Q: What does PBE give for Ni3Ga (Pm-3m)?
A: The net magnetic moment is 0.18 μB per atom.
Experiment gives Ni3Ga (Pm-3m) a saturation moment per atom of 0.122 μB (doped with 1 at.% Fe; printed per Fe atom, magnetization).